Simulation summary

## rutile germania, Ru at the Ge position, charge +1, spin 3/2, about D2h symmetry, nucleus: Ge with 6 O at 1.85 to 1.91 Å, 2.93 Å from the atom with the most spin, mean of 2 alike
HSE06 hybrid DFT results
quadrupole coupling eQVzz/h of ⁷³Ge: 13.7 MHz
field-gradient asymmetry η: 0.71
net spin on the atom (in its Voronoi cell): 0.011 electrons
net s spin on the atom (in its PAW sphere): 0.007 electrons
net p spin on the atom (in its PAW sphere): 0.007 electrons
net d spin on the atom (in its PAW sphere): 0.001 electrons